Zr-substituted GaAs (F-43m, 3.12% Zr occupancy on the Ga site, 6.9×10²⁰ cm⁻³), neutral dopants on a regular lattice, r2SCAN cell of the dopant-free crystal, SOC off by TASK on r²SCAN geometries (remark: not checked against measurements) -> rms electron–impurity matrix element times supercell volume at momentum transfer 0.96 Å⁻¹, 0.42 eV from the band edge 50 eV Å³
α-Ga2O3 (R-3c) with Al on 1.56% of the Ga sites (6.5×10²⁰ cm⁻³), periodic array of neutral dopants, at the undoped r2SCAN lattice, no spin-orbit coupling by LAK on r²SCAN geometries (remark: not checked against measurements) -> rms electron–impurity matrix element times supercell volume at momentum transfer 0.59 Å⁻¹, 1.04 eV from the band edge 32 eV Å³
0.781 at.% Pb-substituted Ge (Fd-3m, impurity density 3.4×10²⁰ cm⁻³), non-SOC calculation, ordered array of neutral impurities, host at its undoped r2SCAN lattice constants, conduction band edge defined at L by LAK on r²SCAN geometries (remark: not checked against measurements) -> rms electron–impurity matrix element times supercell volume at momentum transfer 0.96 Å⁻¹, 0.02 eV from the band edge 35 eV Å³
Al-substituted InP (F-43m, 1.56% Al occupancy on the In site, 3.1×10²⁰ cm⁻³), periodically repeated neutral impurity, at the pure host's r2SCAN+rVV10 lattice constants, SOC not included by LAK on r²SCAN geometries (remark: not checked against measurements) -> rms electron–impurity matrix element times supercell volume at momentum transfer 0.93 Å⁻¹, 0.88 eV from the band edge 27 eV Å³
Sb-doped InGaZnO4 (R3m, 25% of Ga sites substituted, 3.1×10²¹ cm⁻³), crystalline, Ga and Zn in distinct layers, ordered neutral dopants, lattice constants fixed at pristine r2SCAN values, dopant site symmetry m, SOC neglected by HSE06 on r²SCAN geometries (remark: not checked against measurements) -> rms electron–impurity matrix element times supercell volume at momentum transfer 1.12 Å⁻¹, 2.69 eV from the band edge 74 eV Å³
SrTiO3 in the cubic Pm-3m structure with 4.17% of the O atoms replaced by Cl (2.1×10²¹ cm⁻³), neutral dopants on a regular lattice, r2SCAN cell of the dopant-free crystal, SOC off by TASK on r²SCAN geometries (remark: not checked against measurements; forms that distort the whole host were lower) -> rms electron–impurity matrix element times supercell volume at momentum transfer 0.80 Å⁻¹, 0.09 eV from the band edge 36 eV Å³
S-doped BP (F-43m, 3.12% of P sites substituted, 1.3×10²¹ cm⁻³), neutral dopants on a regular lattice, r2SCAN cell of the dopant-free crystal, SOC off by DFT (r2SCAN) (remark: not checked against measurements) -> rms electron–impurity matrix element times supercell volume at momentum transfer 0.69 Å⁻¹, 0.04 eV from the band edge 6 eV Å³